Ba2PN3 [P-1] / DFT-HSE06 / lattice parameter a: 5.933 Å / b-axis lattice constant: 6.197 Å / unit-cell edge length c: 6.944 Å
Cu3GaAl2Se6 [C2] / DFT-HSE06 (remark: doubtful: it includes the strain energy of another functional's geometry) / formation energy from the elements: -0.8 eV per atom
Ir5RhCo8 [C2] / DFT-r2SCAN (remark: doubtful) / cell volume per atom: 12 Å^3/atom
CrSbSe3 [Pnma], Ni atom occupying a Cr lattice site, substitution level 1/8 / DFT-r2SCAN / lattice parameter a: 9.333 Å / b-axis lattice constant: 3.820 Å / unit-cell edge length c: 13.51 Å / ⟨dNN⟩ (dopant site, 6-fold coordination): 2.512 Å / per-atom volume change ΔV/V0: -0.726 %